Computed values

compound; case; functional; remark; result
amorphous InGaZnO4 (cooled at 3 K/ps); "In atom (neighbours O at 2.03, 2.10, 2.10, 2.29 and 2.36 Å; nearest metal Zn at 3.08 Å; 2.25 Å from the defect) at an O vacancy (charge +2; the missing O was bonded to 1 In and 1 Ga; nearest metals In at 2.3 Å, Zn at 2.9 Å, Ga at 3.1 Å, In at 3.2 Å and In at 3.3 Å)"; DFT-r2SCAN; "not checked against measurements; a learned potential made the glass; includes a lasting rearrangement of the glass; without the cell's charged background, about 0.2 eV higher per unit of positive charge; with the core hole its sign may differ"; "In 1s binding energy shift in the initial-state approximation, relative to the In mean in the pristine film 0.77 eV; initial-state In 1s core-level binding energy shift relative to the same atom in the defect-free structure 0.93 eV"
indium zinc oxide (amorphous, 2 In per 1 Zn); "In atom (neighbours O at 2.06, 2.12, 2.16, 2.29 and 2.38 Å; H at 1.87 Å; nearest metal In at 3.23 Å; 1.87 Å from the defect) at an O vacancy holding one H (charge +1; as H on metal; the missing O was bonded to 4 In; nearest metals In at 1.9 Å, In at 2.1 Å, In at 2.4 Å, In at 2.6 Å and In at 3.3 Å)"; DFT-r2SCAN; "not checked against measurements; a learned potential made the glass; without the cell's charged background, about 0.2 eV higher per unit of positive charge; with the core hole its sign may differ"; "In 1s binding energy shift in the initial-state approximation, relative to the In mean in the pristine film -0.24 eV; initial-state In 1s core-level binding energy shift relative to the same atom in the defect-free structure 0.42 eV"
indium zinc oxide (amorphous, 1 In per 2 Zn); "In atom (bonded to 5 O; to 6 O without the defect; 3.56 Å from the defect) at an O vacancy (charge +2; the missing O was bonded to 2 In and 2 Zn; nearest metals Zn at 1.7 Å, In at 2.2 Å, In at 2.3 Å, Zn at 2.9 Å and Zn at 3.2 Å)"; DFT-r2SCAN; "not checked against measurements; a learned potential made the glass; without the cell's charged background, about 0.2 eV higher per unit of positive charge; with the core hole its sign may differ"; "In 1s binding energy shift in the initial-state approximation, relative to the In mean in the pristine film -0.16 eV; initial-state In 1s core-level binding energy shift relative to the same atom in the defect-free structure -0.03 eV"
indium gallium oxide (amorphous, 2 In per 1 Ga); "In atom (bonded to 5 O; 3.08 Å from the defect) at an O vacancy holding one H (charge -1; as H on metal; the missing O was bonded to 2 In and 1 Ga; nearest metals Ga at 1.6 Å, In at 1.9 Å, In at 2.4 Å, In at 3.1 Å and Ga at 3.1 Å)"; DFT-r2SCAN; "not checked against measurements; a learned potential made the glass; metals trap two of the electrons, and in HSE06 such forms are almost never as stable as charge +1; without the cell's charged background, about 0.2 eV higher per unit of positive charge; with the core hole its sign may differ"; "In 1s binding energy shift in the initial-state approximation, relative to the In mean in the pristine film 0.11 eV; initial-state In 1s core-level binding energy shift relative to the same atom in the defect-free structure 0.06 eV"
indium gallium oxide (amorphous, 1 In per 5 Ga); "In atom (neighbours O at 2.11, 2.12, 2.16, 2.19 and 2.20 Å; nearest metal Ga at 3.18 Å), defect-free, quenched sample 7"; DFT-r2SCAN; "not checked against measurements; a learned potential made the glass"; In 1s binding energy shift in the initial-state approximation, relative to the In mean in the pristine film -0.09 eV
amorphous In-Ga-Zn oxide (In:Ga:Zn = 3:1:1); "In atom (bonded to 5 O; 3.78 Å from the defect) at interstitial H (charge +1; as a hydroxyl; nearest metals Ga at 2.4 Å, In at 2.6 Å, In at 2.7 Å, Zn at 2.8 Å and In at 3.0 Å)"; DFT-r2SCAN; "not checked against measurements; a learned potential made the glass; without the cell's charged background, about 0.2 eV higher per unit of positive charge; with the core hole its sign may differ"; "In 1s binding energy shift in the initial-state approximation, relative to the In mean in the pristine film 0.48 eV; initial-state In 1s core-level binding energy shift relative to the same atom in the defect-free structure 0.01 eV"
indium gallium oxide (amorphous, 1 In per 2 Ga); "In atom (bonded to 5 O; 3.53 Å from the defect) at interstitial H (charge -1; as H on metal; nearest metals Ga at 1.5 Å, Ga at 2.8 Å, Ga at 3.0 Å, Ga at 3.3 Å and In at 3.4 Å)"; DFT-r2SCAN; "not checked against measurements; a learned potential made the glass; usually not the lowest form at this charge; without the cell's charged background, about 0.2 eV higher per unit of positive charge; with the core hole its sign may differ"; "In 1s binding energy shift in the initial-state approximation, relative to the In mean in the pristine film -0.23 eV; initial-state In 1s core-level binding energy shift relative to the same atom in the defect-free structure -0.17 eV"
indium zinc oxide (amorphous, 5 In per 1 Zn); "In atom (bonded to 6 O; 3.84 Å from the defect) at an O vacancy holding one H (charge +1; as H on metal; the missing O was bonded to 2 In and 2 Zn; nearest metals Zn at 1.9 Å, In at 2.2 Å, In at 2.3 Å, Zn at 2.7 Å and In at 3.8 Å)"; DFT-r2SCAN; "not checked against measurements; a learned potential made the glass; without the cell's charged background, about 0.2 eV higher per unit of positive charge; with the core hole its sign may differ"; "In 1s binding energy shift in the initial-state approximation, relative to the In mean in the pristine film -0.71 eV; initial-state In 1s core-level binding energy shift relative to the same atom in the defect-free structure 0.02 eV"
amorphous In-Ga-Zn oxide (In:Ga:Zn = 4:1:1); "In atom (bonded to 5 O; to 6 O without the defect; 2.70 Å from the defect) at an O vacancy holding one H (charge -1; as H on metal; the missing O was bonded to 4 In; nearest metals In at 1.9 Å, In at 1.9 Å, In at 2.2 Å, In at 2.7 Å and In at 3.9 Å)"; DFT-r2SCAN; "not checked against measurements; a learned potential made the glass; it may ionize in a larger cell; metals trap two of the electrons, and in HSE06 such forms are almost never as stable as charge +1; without the cell's charged background, about 0.2 eV higher per unit of positive charge; with the core hole its sign may differ"; "In 1s binding energy shift in the initial-state approximation, relative to the In mean in the pristine film -0.19 eV; initial-state In 1s core-level binding energy shift relative to the same atom in the defect-free structure 0.12 eV"
indium zinc oxide (amorphous, 1 In per 1 Zn); "In atom (bonded to 5 O and 1 H; to 6 O without the defect; 2.00 Å from the defect) at an O vacancy with one H 4.6 Å away (charge -1; as H on metal; the missing O was bonded to 3 In and 1 Zn; the metals nearest to the vacant site are In at 1.7 Å, In at 2.3 Å, In at 2.5 Å, In at 2.5 Å and Zn at 3.5 Å)"; DFT-r2SCAN; "not checked against measurements; a learned potential made the glass; it may ionize in a larger cell; metals trap two of the electrons, and in HSE06 such forms are almost never as stable as charge +1; without the cell's charged background, about 0.2 eV higher per unit of positive charge; with the core hole its sign may differ"; "In 1s binding energy shift in the initial-state approximation, relative to the In mean in the pristine film 0.25 eV; initial-state In 1s core-level binding energy shift relative to the same atom in the defect-free structure 0.21 eV"
amorphous In-Ga oxide (In:Ga = 1:1); "In atom (neighbours O at 2.08, 2.16, 2.17, 2.17, 2.32 and 2.32 Å; nearest metal Ga at 3.02 Å; 3.78 Å from the defect) at interstitial H (charge +1; as a hydroxyl; nearest metals In at 2.4 Å, Ga at 2.4 Å, Ga at 2.5 Å, In at 2.6 Å and In at 3.8 Å)"; DFT-r2SCAN; "not checked against measurements; a learned potential made the glass; without the cell's charged background, about 0.2 eV higher per unit of positive charge; with the core hole its sign may differ"; "In 1s binding energy shift in the initial-state approximation, relative to the In mean in the pristine film 0.19 eV; initial-state In 1s core-level binding energy shift relative to the same atom in the defect-free structure 0.52 eV"
indium zinc oxide (amorphous, 1 In per 3 Zn); "In atom (bonded to 6 O; 2.50 Å from the defect) at interstitial H (charge +1; as a hydroxyl; nearest metals Zn at 2.3 Å, In at 2.5 Å, In at 2.5 Å, In at 2.7 Å and In at 2.8 Å)"; DFT-r2SCAN; "not checked against measurements; a learned potential made the glass; without the cell's charged background, about 0.2 eV higher per unit of positive charge; with the core hole its sign may differ"; "In 1s binding energy shift in the initial-state approximation, relative to the In mean in the pristine film -0.40 eV; initial-state In 1s core-level binding energy shift relative to the same atom in the defect-free structure 0.30 eV"
amorphous In-Ga-Zn oxide (In:Ga:Zn = 3:2:1); "In atom (bonded to 6 O; 3.94 Å from the defect) at interstitial H (charge -1; as a hydroxyl; nearest metals Ga at 2.3 Å, Ga at 2.5 Å, In at 2.6 Å, In at 3.1 Å and In at 3.2 Å)"; DFT-r2SCAN; "not checked against measurements; a learned potential made the glass; metals trap two of the electrons, and in HSE06 such forms are almost never as stable as charge +1; includes a lasting rearrangement of the glass; without the cell's charged background, about 0.2 eV higher per unit of positive charge; with the core hole its sign may differ"; "In 1s binding energy shift in the initial-state approximation, relative to the In mean in the pristine film -0.37 eV; initial-state In 1s core-level binding energy shift relative to the same atom in the defect-free structure -0.38 eV"
amorphous In₂O₃ (a-In₂O₃); "In atom (bonded to 5 O; 2.58 Å from the defect) at interstitial H (charge -1; as a hydroxyl; nearest metals In at 2.5 Å, In at 2.6 Å, In at 2.6 Å, In at 2.7 Å and In at 3.0 Å)"; DFT-r2SCAN; "not checked against measurements; a learned potential made the glass; it may ionize in a larger cell; metals trap two of the electrons, and in HSE06 such forms are almost never as stable as charge +1; includes a lasting rearrangement of the glass; without the cell's charged background, about 0.2 eV higher per unit of positive charge; with the core hole its sign may differ"; "In 1s binding energy shift in the initial-state approximation, relative to the In mean in the pristine film 0.19 eV; initial-state In 1s core-level binding energy shift relative to the same atom in the defect-free structure 0.03 eV"
indium gallium oxide (amorphous, 3 In per 1 Ga); "In atom (bonded to 6 O; 2.36 Å from the defect) at interstitial H (charge -1; as a hydroxyl; nearest metals In at 2.3 Å, In at 2.4 Å, In at 2.7 Å, In at 2.9 Å and In at 2.9 Å)"; DFT-r2SCAN; "not checked against measurements; a learned potential made the glass; metals trap two of the electrons, and in HSE06 such forms are almost never as stable as charge +1; without the cell's charged background, about 0.2 eV higher per unit of positive charge; with the core hole its sign may differ"; "In 1s binding energy shift in the initial-state approximation, relative to the In mean in the pristine film 0.06 eV; initial-state In 1s core-level binding energy shift relative to the same atom in the defect-free structure 0.03 eV"